We ran GGA-PBEsol on a neutral Hf vacancy (site 1 of 2) in a sheet of Hf3PtS8 (36-atom cell) (remark: doubtful) and found that its work function is 6.44 eV.
When SrMg2Bi2(100) surface [C2/m, no. 12] (film 9.8 angstroms in thickness) is calculated with PBEsol+D3(BJ), the work function is 3.93 eV.
We ran HSE on Ti3Ga(100) surface [Pmmn, no. 59] (film 4.6 angstroms in thickness) and found that its work function is 4.55 eV.
When PdAl4Si(110) surface [I41/amd, no. 141] (film 10.5 angstroms in thickness) is calculated with r²SCAN, the work function is 4.45 eV.
When SrIrGe3(100) surface [I4mm, no. 107] (film 13.3 angstroms in thickness) is calculated with SG4, the work function is 3.77 eV.
We ran GGA-PBEsol on the (100) surface of ScAsS [P4/nmm] (5.5 Å film) and found that its work function is 4.86 eV.
We ran TM on a (001) film of ScZnIn2 (film thickness ca. 7 Å, {0001} surface in the underlying hexagonal setting, Mg substitution at the outermost In positions) and found that its work function is 3.76 eV.
We ran r2SCAN+D3(BJ)-ATM on the (101) surface of AuCu [I41/amd] (10.3 Å film) and found that its work function is 4.70 eV.
When the (100) surface of PtSnTe [Pca21] (9.7 Å film) is calculated with r2SCAN+SOC, the work function is 4.60 eV.
We ran r²SCAN on CaCo2Si2N(100) surface [I4/mmm, no. 139] (film 3.7 angstroms in thickness) and found that its work function is 3.93 eV.
When Co2Ni3Cu2(100) surface [I4mm, no. 107] (film 4.9 angstroms in thickness) is calculated with GGA-PBEsol, the work function is 4.83 eV.
We ran WC on ScPd5Ag2(100) surface [I4/mmm, no. 139] (film 9.9 angstroms in thickness) and found that its work function is 4.51 eV.
We ran HSE on CaHg2(11-20) surface [P6/mmm, no. 191] (film 4.9 angstroms in thickness) and found that its work function is 3.38 eV.
We ran PBEsol+SOC on the (001) surface of MnNi2 [I41/amd] (5.4 Å film) and found that its work function is 4.83 eV.
When LaScNiP2(10-10) surface [P63mc, no. 186] (film 10.4 angstroms in thickness) is calculated with r2SCAN+rVV10, the work function is 3.21 eV.
We ran HSE on ordered MgIn0.75Ga0.25(110) surface [P4/mmm, no. 123] (film 6.8 angstroms in thickness) and found that its work function is 3.96 eV.